* Pb(001) in contact with Ti2N(111): r²SCAN+rVV10 work of separation 1.49 J m⁻², work of adhesion (limited to the metal's work of cohesion) 0.933 J m⁻², contact angle θ 0 deg, interfacial distance 2.45 Å
* Au(001) in contact with SrO(001): r²SCAN+rVV10 (remark: this method failed a lab check: a work of adhesion's change between two substrates) work of separation 0.880 J m⁻², work of adhesion (limited to the metal's work of cohesion) 0.881 J m⁻², contact angle θ 112 deg
* Pm-3m KZnF3(100) on P63/mmc WS2(0001): r²SCAN+rVV10 with HSE06 band edges VBO (KZnF3 relative to WS2) -2.63 eV, CBO (KZnF3 relative to WS2) 2.25 eV
* Pnnm NiSb2(010) on I4/mmm Mn3Ga(001): r²SCAN+rVV10 work of separation 2.45 J m⁻², shortest distance across the interface 2.49 Å, ΔΦ (NiSb2 relative to Mn3Ga) 0.520 eV
* I4/mmm Rb2HgO2(001)/Fm-3m CaS(100) stack: r²SCAN+rVV10 with HSE06 band edges VBO (Rb2HgO2 relative to CaS) -1.68 eV, CBO (Rb2HgO2 relative to CaS) -1.68 eV
* Fm-3m Ag(100) on Pnma CaH2(001), fit 3: r²SCAN+rVV10 with HSE06 band edges (remark: this method failed a lab check: a barrier's change between two metals on one substrate) Schottky barrier Φ_n 1.61 eV, Schottky barrier Φ_p 2.52 eV
* R-3m RbHoS2(11-20) on Pnma GeSe(100), lattice match 2: r²SCAN+rVV10 work of separation 0.432 J m⁻², shortest distance across the interface 2.43 Å, interface dipole Δ -0.957 eV
* a-Mg0.6Zr0.4O1.4 deposited on GaN: r²SCAN (remark: a learned potential made the glass) gate dielectric density 4.09 g/cc, ion-clamped dielectric constant of the insulator 3.58